First-principles data

Li3UO4 (#139), (100) face, 4.4 Å slab / MACE-MPA-0 (machine-learned potential) / surface energy 0.41 J/m²
TaPd2Au (#69) / HSE06 / theoretical band gap 0.00 eV
PdPtGe (#129), (100) face, 9.6 Å slab / HSE06 (remark: doubtful) / density of states within about 0.2 eV of the Fermi level 0.264 states/eV per atom
CdZn2S3 (#44), indium replacing cadmium, substituted fraction x = 1/5 / r²SCAN / substitution energy 1.41 eV
Ga3Al3P5Sb (#156), neutral gallium-site vacancy (site 1 of 3), supercell size: 36 atoms, reference: pure elements / r²SCAN+SOC (remark: doubtful: it includes the strain energy of another functional's geometry) / formation energy 4.24 eV
Ru6CoCuAl8 (#123), neutral ruthenium-site vacancy (site 4 of 4), 32-atom host supercell / LDA (remark: doubtful) / density of states within about 0.4 eV of the Fermi level 0.567 states/eV per atom
TlHgInBr3Cl3 (#1) / r²SCAN / formation energy -1.05 eV per atom
CaSc2SiN4 (#63), oxygen replacing nitrogen (next to 1 Si), substituted fraction x = 1/16 / PBEsol / theoretical widest gap near the Fermi level 1.126 eV / theoretical gap between filled and empty levels 0.000 eV
CsVSSe2 (#2), (010) face, 13.1 Å slab / HSE06 / electron affinity 2.56 eV
HfAu5 (#12), (100) face, 13.2 Å slab / r²SCAN+SOC / density of states within about 0.2 eV of the Fermi level 0.421 states/eV per atom
SrPt5Sb (P-1), neutral Sb-on-Pt antisite (site 2 of 5), 42-atom cell / PBEsol / density of states within about 0.4 eV of the Fermi level 0.591 states/eV per atom
Sc2ZnAl (#123) / r²SCAN / volume 18.9 Å³ per atom
In2Al3P5 (#160), (11-20) face, 8.0 Å slab / PBEsol / mean distance to the nearest neighbour 2.390 Å / distance between the film's outermost nuclei 6.868 Å / shortest distance between two atoms 2.319 Å
NbVCo2 (#123) / HISS / density of states within about 0.2 eV of the Fermi level 0.416 states/eV per atom / spin polarisation near the Fermi level -0.81 % / largest spin moment on one atom 1.832 μB
TiGe3O8 (#10), neutral titanium-site vacancy, 48-atom host supercell / LDA / net spin moment of the cell 0.000 μB / largest spin moment on one atom 0.000 μB
Ag2Pt2AlGa (#6) / HSE06 / theoretical band gap 0.00 eV
BaAu2GaGe (#129), (100) face, 9.2 Å slab / LDA (remark: doubtful: it includes the strain energy of another functional's geometry) / surface energy 1.02 J/m²
In2PAs (#31) / revTPSS (remark: doubtful: it includes the strain energy of another functional's geometry) / formation energy -0.16 eV per atom
MoRuNi (#11), (010) face, 4.2 Å slab / r²SCAN+rVV10 / theoretical band gap 0.00 eV
Ba2Sn3O8 (#12), (110) face, 17.1 Å slab / optPBE-vdW (remark: doubtful: it includes the strain energy of another functional's geometry) / surface energy 0.87 J/m²
Y3Zn2Al7 (#166), neutral zinc on the aluminum site (6-fold site), 48-atom host supercell / PBEsol / density of states within about 0.4 eV of the Fermi level 0.344 states/eV per atom
SrYO (#12) / GAM (remark: doubtful: it includes the strain energy of another functional's geometry) / formation energy -1.66 eV per atom
SnGeO4 (C2/m), neutral Ge vacancy, 36-atom cell / PBEsol / net spin moment of the cell 4 μB / largest spin moment on one atom 0.574 μB
Mn3Sn2Se2 (#166), arsenic replacing tin (12-fold site), substituted fraction x = 1/8 / PBEsol / density of states within about 0.4 eV of the Fermi level 0.588 states/eV per atom / spin polarisation near the Fermi level -15.47 % / net spin moment of the cell 21.83 μB / largest spin moment on one atom 1.945 μB
PrCo2B2 (#139) / PBEsol / volume 11.9 Å³ per atom
Ca3Mg6Sb2PAs3 (#157) / HSE06 / density 3.430 g/cm³ / mean distance to the nearest neighbour 2.740 Å / lattice constant a 7.684 Å / lattice constant c 7.245 Å / mean distance from P to its 4 nearest neighbours 2.596 Å / mean distance from Sb to its 4 nearest neighbours 2.821 Å
ZrCoBC (#129), (100) face, 10.1 Å slab / r²SCAN / mean distance to the nearest neighbour 1.828 Å / distance between the film's outermost nuclei 8.561 Å / shortest distance between two atoms 1.494 Å
LaY2Lu3N6 (#12) / HSE06 (remark: doubtful: it includes the strain energy of another functional's geometry) / energy of mixing from LaY5N6 and LaLu5N6 in the C2/m structure 3.656 meV/atom
MgCd3Te4 (#38), bismuth replacing tellurium (next to 2 Cd and 2 Mg), substituted fraction x = 1/16 / HSE06 / theoretical widest gap near the Fermi level 1.366 eV / theoretical gap between filled and empty levels 0.000 eV
GeGaSbSe (P3m1) / rVV10 (remark: doubtful: it relaxed to a cell whose proportions differ from the given one's by over 8%) / formation energy -0.22 eV per atom
WReS4 (#59), 2D form, 3-layer-thick film / r²SCAN+rVV10 / work function 4.42 eV
Sc3Ir2Cu (#123), (110) face, 8.9 Å slab / PBEsol / surface energy 1.70 J/m²